DFT results

| Crystal | Case | Theory | Remark | Result |
|---|---|---|---|---|
| otherwise clean Si(001)-2×1 | reaction CH3* + H* → CH4(g) (recombinative desorption) at facing atoms of two dimer rows (Si-CH3 and Ge-H), 2.36 nm² cell | HSE06-D3(BJ)//r2SCAN+rVV10 | a bare dimer is flat rather than buckled in some state; its k-points omit Γ, so the gap may be too wide | slab LUMO energy relative to vacuum after the reaction step (any gaseous product removed) -4.53 eV |
| B diffusion along the Σ3 (111)[1-10] symmetric tilt grain boundary in fcc Cu | - | PBEsol | the same calculation in r2SCAN missed its lab check | energy of B in the substitutional position above its ground-state configuration there 0.07 eV; energy of B in the interstitial position above its ground-state configuration there 0.00 eV |
| sulfur-substituted Zn0.67Mg0.33O in the layered hexagonal structure held planar, with 8.33% of anion sites occupied by S | fully relaxed, single Zn32Mg16O44S4 SQS | HSE06 on r2SCAN+rVV10 geometries | this method missed its lab check | calculated E_gap (counting any defect levels) 3.01 eV |
| a-InGaZnO4 surface at a coverage of 6.9 OH/nm² | band of the O-H stretch of OH bonded to Ga and In (one mode per cell) at the reacting site after the step O-H* + O-SiH2(NEt2)* → (O)2SiH2* + HNEt2 (earlier: SiH2(NEt2)2 binds at O-H and loses NEt2 as HNEt2), 1.2 nm² surface cell | PBEsol | not checked against measurements; one small patch, and a learned potential made the glass; the product may have lower forms | out-of-plane IR intensity per cell 13 km/mol |